Simulation summary

RPBE + transition-state theory with r2SCAN vibrations gives Rh$_2$Si in Pnma (stoichiometric compound) (remark: the same calculation in r2SCAN missed its lab check on diffusion in compounds; a lower path may exist) a Arrhenius activation energy at 300 °C of the net-transport (not tracer) diffusivity of Rh (along b) of 2.17 eV, a log10 of the net-transport (not tracer) diffusivity of Rh in cm²/s at 100 °C (along b) of -30.8, a log10 of the net-transport (not tracer) diffusivity of Rh in cm²/s at 300 °C (along b) of -20.6 and a log10 of the net-transport (not tracer) diffusivity of Rh in cm²/s at 400 °C (along b) of -17.7.

RPBE on rescaled rev-vdW-DF2 geometries predicts that Sn substituting for one Si atom at a depth of 0.4 Å in Si-terminated NbSi$_2$(10-12) (remark: the same calculation in rev-vdW-DF2 missed its lab check on pure metals) has a substitution energy (Sn taken from solid α-Sn, Si returned to solid Si) of -0.13 eV and a segregation energy (from the like site 4.1 Å deep, negative if this site is favored) of -1.75 eV.

HSE06 gives La$_4$Si$_4$I$_3$ in C2/m (structure optimized with r2SCAN, axes chosen so that a > c > b) (remark: without dispersion, so weakly bound layers or chains may lie too far apart) a mean Fermi velocity of 4.73 ×10⁵ m/s.

ωB97M(2)//PBE0-D3(BJ) gives the gas-phase reaction LaCp2H → LaCp2 + H (remark: not checked against measurements) a bond dissociation enthalpy at 298 K of 285.5 kJ/mol.

r2SCAN predicts that an interstitial Co atom in borosilicate glass with a B:Si ratio of 4:15 (q = +2 e, Fermi level in mid-gap, arithmetic mean over the global-minimum sites of the cells) (remark: not checked against measurements; the glass is a bond-switching model) has a solution energy (against bulk Co) of 4.17 eV and a solution energy (against a free Co atom) of -0.46 eV.

ωB97M-V//r2SCAN+rVV10 predicts that the reaction H* + H* → H2(g) (recombinative desorption; both atoms leave one Ge atom) with both atoms from the first of two neighbouring top atoms that aren't dimerised (GeH-H and GeH-H) on H-terminated Si(001)-(2×1) (surface supercell of 2.36 nm²) (remark: r2SCAN+rVV10 missed its lab check on barriers) has an activation barrier of 1.80 eV and a reverse barrier (from the adsorbed products) of 0.52 eV.

PBEsol gives off-center F on Mo's site in MoSi2 in I4/mmm (remark: not checked against measurements) a formation energy relative to that of F's most stable site (extreme Mo-rich limit, where a native defect costs no energy) of 5.01 eV, a formation energy relative to that of F's most stable site (extreme Si-rich limit, where a native defect costs no energy) of 0.00 eV and a formation energy relative to that of F's most stable site (chemical potentials midway between their two extremes) of 0.69 eV.

r2SCAN-D4//ωB97X-D3(BJ) predicts that the gas-phase dissociative electron attachment e⁻ + SbCl2I → SbCl2⁻ + I (remark: not checked against measurements; a ground state's spin is unsure) has a thermochemical threshold energy at 0 K of 0.43 eV.

r2SCAN+rVV10 predicts that near-interface V_O for SiO$_2$ on the polar c-plane faces of 4H-SiC (0.4 Å into the amorphous SiO2 from interface 2, the C face, (000-1), of 4H-SiC against SiO2, total charge 0, reaction: Si-C + H2O → Si-OH + H-C) (remark: one path at one site in one model; not checked against measurements) has a forward barrier of 0.21 eV, a reverse barrier of 3.10 eV and a reaction energy (final less initial state) of -2.90 eV.

HSE06 (relaxed in HSE06) + transition-state theory with r2SCAN prefactors gives an O vacancy in amorphous In-Ga-Zn oxide (In:Ga:Zn = 1:3:2) (mean over sites) (remark: a learned potential made the glass; not checked against measurements) a log10 of the lowest-barrier hop's rate per second (charge +2, the vacancy moves, at 100 °C) of 4.4, a log10 of the lowest-barrier hop's rate per second (charge +2, the vacancy moves, at 250 °C) of 6.9 and a log10 of the lowest-barrier hop's rate per second (charge +2, the vacancy moves, at 400 °C) of 8.2.

HSE06 on r2SCAN+rVV10 geometries predicts that wurtzite GaN carrying Zn on the cation sublattice at 8.33% site occupancy and O on the anion sublattice at 8.33% site occupancy (fully relaxed, one Ga$_{44}$Zn$_4$N$_{44}$O$_4$ SQS, uniform switching through the layered hexagonal (P6_3/mmc) structure) (remark: not checked against measurements) has a switching barrier of 442.7 meV per formula unit.

ωB97X-D3(BJ) gives gaseous BBrI⁻ (singlet, anion of: bromoiodoboron) a B-Br distance of 2.065 Å, a B-I distance of 2.372 Å and a Br-B-I angle of 102 degrees.

rev-vdW-DF2 predicts that the reaction CH2NCH2* → CH2N* + CH2* on Hf/N-terminated HfN(100) (remark: not checked against measurements; the program warned about an electronic state) has a reaction energy (each species adsorbed separately) of 0.40 eV.

rev-vdW-DF2 predicts that adsorbed layer of I atoms on Al-terminated theta-CuAl$_2$(001) (A = 1.46 nm²) has a work function (0.7 per nm²) of 4.47 eV, a mean Bader charge per adsorbate (0.7 per nm²) of -0.72 e, a work function (1.4 per nm²) of 4.43 eV, a mean Bader charge per adsorbate (1.4 per nm²) of -0.72 e, a work function (2.7 per nm²) of 4.51 eV and a mean Bader charge per adsorbate (2.7 per nm²) of -0.71 e.

HISS predicts that a Si dangling bond (backed by three Si) near the interface of HfO2/SiO2 on Si(001) (model 2) (0.6 Å into the Si from interface 1, the upper (001) face of Si against SiO2, total charge 0, reaction: Si• + H2 → Si-H + H) (remark: one path at one site in one model; the same calculation in HSE06 missed its lab check) has a forward barrier of 1.11 eV.

B3LYP-D4/C-PCM gives the aqueous cleavage of the Si-Si bond of SiH(GeH3)(SiH3)-SiH3 (a cluster model of SiGe) by F⁻ (3 further explicit waters, etchant at 1 mol/L, associative path) (remark: this method missed its lab check) a Gibbs energy rise at 25 °C (between the two points that set ωB97M-V's barrier) of 133.1 kJ/mol.